- Ga2O3 in the amorphous phase, Ga atom (bonded to 4 O at 1.82 to 1.85 Å), quenched structure 3, no defects: LAK on r2SCAN geometries (remark: such values missed their lab check; a learned potential made the glass; the sign means little, as η is near 1) nuclear quadrupole coupling constant C_Q of ⁷¹Ga -2.9 MHz